Simulation summary

formula	system	theory	remark	result
amorphous InGaO_x (In/Ga = 1/2)	O atom (bonded to 2 In and 1 Ga; 3.94 Å from the defect) at interstitial H (charge -1; as H on metal; nearest metals In at 1.9 Å, In at 2.0 Å, Ga at 3.2 Å, Ga at 3.2 Å and In at 3.5 Å)	r2SCAN meta-GGA	such values missed their lab check; a learned potential made the glass; usually not the lowest form at this charge; includes a lasting rearrangement of the glass	quadrupole coupling C_Q of ¹⁷O 5.64 MHz; field-gradient asymmetry η 0.25
non-crystalline InGaZnO4 formed by cooling at 3 kelvin per picosecond	O atom (bonded to 2 In and 2 Zn; 2.62 Å from the defect) at an O vacancy holding one H (charge -1; as H on metal; the missing O was bonded to 2 In and 2 Zn; nearest metals In at 1.7 Å, Zn at 1.9 Å, In at 2.1 Å, Zn at 2.4 Å and Ga at 3.4 Å)	LAK on r²SCAN geometries	such values missed their lab check; a learned potential made the glass; it may ionize in a larger cell; metals trap two of the electrons, and in HSE06 such forms are almost never as stable as charge +1	quadrupole coupling C_Q of ¹⁷O 2.29 MHz
amorphous InZnO_x (In/Zn = 5/1)	O atom (bonded to 3 In and 1 Zn; 3.92 Å from the defect) at an O vacancy (charge +2; the missing O was bonded to 3 In; nearest metals In at 2.3 Å, In at 2.5 Å, In at 3.2 Å, In at 3.6 Å and In at 3.7 Å)	r2SCAN meta-GGA	such values missed their lab check; a learned potential made the glass; includes a lasting rearrangement of the glass	quadrupole coupling C_Q of ¹⁷O 2.97 MHz; field-gradient asymmetry η 0.15
amorphous multicomponent oxide with In, Ga and Zn cations in a mole ratio of 3:2:1	O atom (bonded to 3 In and 1 Zn; 2.98 Å from the defect) at an O vacancy (charge +2; the missing O was bonded to 2 In, 1 Ga and 1 Zn; nearest metals In at 2.4 Å, In at 2.5 Å, Ga at 2.6 Å, Zn at 2.9 Å and Zn at 3.0 Å)	r2SCAN meta-GGA	such values missed their lab check; a learned potential made the glass	quadrupole coupling C_Q of ¹⁷O -3.51 MHz; field-gradient asymmetry η 0.63
amorphous In-Ga-Zn oxide (In:Ga:Zn = 10:1:1)	O atom (neighbours In at 2.03 Å (which has 5 O), In at 2.03 Å (6 O), In at 2.12 Å (5 O); 3.04 Å from the defect) at interstitial H (charge -1; as H on metal; nearest metals In at 1.7 Å, Zn at 2.2 Å, Ga at 3.0 Å, In at 3.1 Å and In at 3.5 Å)	r2SCAN meta-GGA	such values missed their lab check; a learned potential made the glass; usually not the lowest form at this charge; includes a lasting rearrangement of the glass	quadrupole coupling C_Q of ¹⁷O 4.90 MHz; field-gradient asymmetry η 0.21
amorphous multicomponent oxide with In, Ga and Zn cations in a mole ratio of 1:2:1	O atom (bonded to 1 In, 1 Ga and 2 Zn; 3.92 Å from the defect) at interstitial H (charge -1; as H on metal; nearest metals Ga at 1.6 Å, Ga at 1.8 Å, Ga at 2.8 Å, In at 3.0 Å and Ga at 3.2 Å)	r2SCAN meta-GGA	such values missed their lab check; a learned potential made the glass; usually not the lowest form at this charge	quadrupole coupling C_Q of ¹⁷O -2.57 MHz; field-gradient asymmetry η 0.52
amorphous multicomponent oxide with In, Ga and Zn cations in a mole ratio of 1:3:6	O atom (bonded to 1 In, 1 Ga and 2 Zn; 3.93 Å from the defect) at interstitial H (charge -1; as a hydroxyl; nearest metals Zn at 2.5 Å, Zn at 2.6 Å, In at 2.7 Å, In at 2.8 Å and In at 3.1 Å)	LAK on r²SCAN geometries	such values missed their lab check; a learned potential made the glass; metals trap two of the electrons, and in HSE06 such forms are almost never as stable as charge +1	quadrupole coupling C_Q of ¹⁷O 2.31 MHz
amorphous multicomponent oxide with In, Ga and Zn cations in a mole ratio of 1:1:2	O atom (bonded to 1 Ga and 2 Zn; 2.99 Å from the defect) at an O vacancy with one H 2.2 Å away (charge -1; as H on metal; the missing O was bonded to 2 Ga and 1 Zn; the metals nearest to the vacant site are Ga at 1.6 Å, Zn at 1.7 Å, Ga at 2.7 Å, Zn at 3.1 Å and Zn at 3.2 Å)	HSE06 on r²SCAN geometries	such values missed their lab check; a learned potential made the glass; metals trap two of the electrons, and in HSE06 such forms are almost never as stable as charge +1; includes a lasting rearrangement of the glass	quadrupole coupling C_Q of ¹⁷O 5.07 MHz
Ga2O3 in the amorphous phase	O atom (bonded to 3 Ga; 2.09 Å from the defect) at an O vacancy (charge +2; the missing O was bonded to 3 Ga; nearest metals Ga at 1.4 Å, Ga at 2.0 Å, Ga at 2.3 Å, Ga at 2.7 Å and Ga at 3.3 Å)	LAK on r²SCAN geometries	such values missed their lab check; a learned potential made the glass	quadrupole coupling C_Q of ¹⁷O 5.46 MHz
amorphous InZnO_x (In/Zn = 1/3)	O atom (bonded to 1 In and 3 Zn; 3.28 Å from the defect) (the higher in coupling of 2 such) at an O vacancy with one H 3.7 Å away (charge -1; as H on metal; the missing O was bonded to 4 Zn; the metals nearest to the vacant site are Zn at 1.3 Å, Zn at 1.7 Å, Zn at 1.7 Å, Zn at 2.8 Å and In at 3.3 Å)	r2SCAN meta-GGA	such values missed their lab check; a learned potential made the glass; it may ionize in a larger cell; metals trap two of the electrons, and in HSE06 such forms are almost never as stable as charge +1; includes a lasting rearrangement of the glass	quadrupole coupling C_Q of ¹⁷O -2.62 MHz; field-gradient asymmetry η 0.66
amorphous InZnO_x (In/Zn = 1/5)	O atom (bonded to 3 In and 1 Zn; 3.54 Å from the defect) at interstitial H (charge +1; as a hydroxyl; nearest metals Zn at 2.4 Å, Zn at 2.5 Å, Zn at 2.5 Å, Zn at 2.6 Å and In at 2.7 Å)	HSE06 on r²SCAN geometries	such values missed their lab check; a learned potential made the glass	quadrupole coupling C_Q of ¹⁷O 2.76 MHz
amorphous InGaO_x (In/Ga = 1/5)	O atom (bonded to 2 In and 1 Ga; 2.98 Å from the defect) at an O vacancy (charge 0; the missing O was bonded to 1 In and 2 Ga; nearest metals Ga at 1.3 Å, Ga at 1.4 Å, In at 2.6 Å, Ga at 3.3 Å and In at 3.7 Å)	r2SCAN meta-GGA	such values missed their lab check; a learned potential made the glass	quadrupole coupling C_Q of ¹⁷O 4.78 MHz; field-gradient asymmetry η 0.52
amorphous Ga-Zn oxide (Ga:Zn = 5:1)	O atom (bonded to 2 Ga and 1 Zn; 3.33 Å from the defect) at an O vacancy holding one H (charge -1; as H on metal; the missing O was bonded to 3 Ga; nearest metals Ga at 1.9 Å, Ga at 2.0 Å, Ga at 2.5 Å, Ga at 2.9 Å and Zn at 3.0 Å)	LAK on r²SCAN geometries	such values missed their lab check; a learned potential made the glass; metals trap two of the electrons; includes a lasting rearrangement of the glass	quadrupole coupling C_Q of ¹⁷O 5.23 MHz
amorphous multicomponent oxide with In, Ga and Zn cations in a mole ratio of 2:1:2	O atom (of a hydroxyl; neighbours Zn at 1.99 Å (which has 4 O), Ga at 2.05 Å (6 O), Zn at 2.08 Å (5 O); H at 0.969 Å; 0.97 Å from the defect) at interstitial H (charge +1; as a hydroxyl; nearest metals Zn at 2.3 Å, Ga at 2.5 Å, Zn at 2.5 Å, In at 2.7 Å and Ga at 2.9 Å)	HSE06 on r²SCAN geometries	such values missed their lab check; a learned potential made the glass	quadrupole coupling C_Q of ¹⁷O -6.76 MHz; field-gradient asymmetry η 0.69
amorphous Ga-Zn oxide (Ga:Zn = 2:1)	O atom (bonded to 3 Ga and 1 Zn; 3.16 Å from the defect) at an O vacancy (charge 0; the missing O was bonded to 3 Ga; nearest metals Ga at 1.3 Å, Ga at 1.8 Å, Ga at 2.9 Å, Zn at 3.4 Å and Ga at 3.5 Å)	r2SCAN meta-GGA	such values missed their lab check; a learned potential made the glass; includes a lasting rearrangement of the glass; the sign means little, as η is near 1	quadrupole coupling C_Q of ¹⁷O -2.63 MHz; field-gradient asymmetry η 0.96
amorphous multicomponent oxide with In, Ga and Zn cations in a mole ratio of 4:1:1	O atom (of a hydroxyl; neighbours Ga at 2.12 Å (which has 5 O), In at 2.19 Å (6 O), In at 2.29 Å (6 O); H at 0.986 Å; 0.99 Å from the defect) at interstitial H (charge +1; as a hydroxyl; nearest metals Ga at 2.7 Å, Ga at 2.7 Å, In at 2.8 Å, In at 2.8 Å and In at 3.0 Å)	HSE06 on r²SCAN geometries	such values missed their lab check; a learned potential made the glass	quadrupole coupling C_Q of ¹⁷O -5.07 MHz; field-gradient asymmetry η 0.27